* Si$_4$C$_3$Ge in Pm, gallium atom occupying a silicon lattice site (GaSi) (next to 4 C), 1 in 16: DFT (PBE) density of states within about 0.4 eV of the Fermi level 0.072 states/eV per atom
* Na$_3$LiH$_4$ in Pm$\bar{3}$m: vdW-DF-cx volume 13 Å³ per atom